Simulation summary

According to rev-vdW-DF2, the reaction Ni(CH3C(CH2)CH3)(tmeda)Cl* → Ni(tmeda)Cl* + CH3C(CH2)CH3* on Al/Ni-terminated NiAl(110) (tmeda: tetramethylethylenediamine) (remark: further bonds break past the saddle) has a TS Ni···C distance (bond cleavage) of 2.52 angstrom, an abs(ν_imag) at the TS, rigid slab of 53 cm^-1, a net Bader charge on the adsorbate in the activated complex of 0.08 e and a ZPVE correction to the forward barrier height of -0.03 eV.

According to rev-vdW-DF2, Ni(CO)₄* → Ni(CO)₃* + CO* on the Ni/Si-terminated NiSi(010) surface (b < a < c) (remark: it probably has a faster way to split) has a TS Ni···C distance (bond cleavage) of 2.12 angstrom, an abs(ν_imag) at the TS, rigid slab of 37 cm^-1, a net Bader charge on the adsorbate in the activated complex of -1.93 e and a ZPVE correction to the forward barrier height of 0.00 eV.